| Crystal | System | Method | Remark | Computed mean energy of the lowest impurity band in the gap (above the valence band edge) [eV] | Computed bottom of the lowest impurity band in the gap (above the valence band edge) [eV] | Computed top of the lowest impurity band in the gap (above the valence band edge) [eV] | Filling of the lowest impurity band in the gap [%] | Share on Se of the lowest impurity band in the gap [%] | Share on Se's neighbors of the lowest impurity band in the gap [%] |
|---|---|---|---|---|---|---|---|---|---|
| In$_{2}$O$_{3}$:Se (Ia-3, [Se] = 9.5×10²⁰ cm⁻³, 3.12% of In sites) | periodic array of neutral dopants, site beside 6 O, at the undoped r2SCAN lattice, site symmetry 1, no spin-orbit coupling | HSE06 on r²SCAN geometries | not checked against measurements; another form is close in energy, and other methods may prefer it | 0.07 | 0.04 | 0.10 | 100 | 0.0 | 23 |